Simulation summary

NbMo₂Te₅I in R3m, gap: HSE06, wavelength: 589, thickness: 500; an independent-particle absorption spectrum (r2SCAN+rVV10, shifted to HSE06's gap); calculated absorption onset relative to the band gap: 0.77 eV; n(589 nm): 4.96; Δn at 589 nm: 1.559
LiAgF4 in C2/m, gap: HSE06, wavelength: 589, thickness: 500; an independent-particle absorption spectrum (r2SCAN, shifted to HSE06's gap); calculated absorption onset relative to the band gap: 0.32 eV; spread in the absorption edge across light polarizations: 0.27 eV; α(589 nm): 0.00 per μm; photovoltaic efficiency limit for an absorber thickness of 500 nm: 2.3 %; n(589 nm): 1.83; Δn at 589 nm: 0.555